PBE+D3(BJ) run on GeAsSe (Pnna), sheet, 3 layers finished: ionization potential = 5.52 eV
PBE run on triclinic In₂Ga₄ScAlO₁₂ (P1) finished: volumetric mass density = 5.393 g/cm³, mean nearest-neighbour (NN) spacing = 1.937 Å, cell parameter a = 6.325 Å, lattice parameter b = 6.543 Å, unit-cell parameter c = 6.886 Å, average bond length from Al to its 6 closest atoms = 1.982 Å
MACE-MPA-0 (machine-learned potential) run on Ga4AlAs5 (Cm) finished: enthalpy of formation = -0.38 eV atom⁻¹
PBEsol run on rhombohedral Cs₂FCl (R3̄m), neutral Va_F center, -1.2% biaxial epitaxial strain on (0001) (ordered-phase indexing), 28-atom simulation cell (remark: doubtful) finished: calculated largest spacing between adjacent energy levels near the Fermi level = 4.178 eV, calculated E_LUMO − E_HOMO = 0.139 eV